crystal & symmetry & case & theory & remark & result \\
\hline
Al2GaInSb4 & #121 & - & GGA-PBEsol & - & bulk modulus 51 GPa \\
AuAg4Sr & #187 & - & GGA-PBE & - & formation energy -0.28 eV/atom \\
SiGeO4 & P-421m & (100) surface, 4.4 Å film & PBE+D3(BJ) & - & electron affinity 4.13 eV \\
YAuS2 & #156 & (11-20) face, 11.0 Å film & RPBE & doubtful: it includes the strain energy of another functional's geometry & surface energy 0.07 J/m2 \\
Ga3In3Se4Te2 & #8 & two-dimensional structure, 1 layer & PBE+D3(BJ) & doubtful & electron affinity 4.14 eV \\
Bi2AgCoY2 & #160 & (11-20) face, 7.0 Å film & GGA-PBE & - & work function 3.75 eV \\
NaSn2 & Fmmm & (100) surface, 9.3 Å film & GGA-PBEsol & - & surface energy 0.32 J/m2 \\
SnSiGeO6 & #1 & - & GGA-PBE & - & shear modulus (Hill average) 20.13 GPa; Young's modulus (Hill average) 49.41 GPa; highest zone-centre vibration of the computed cell 969.3 cm⁻¹; energy of mixing from SnSi2O6 and SnGe2O6 in the C2 structure 5.128 meV/atom; Poisson's ratio (Hill average) 0.227; longitudinal speed of sound in a polycrystal 3.862 km/s \\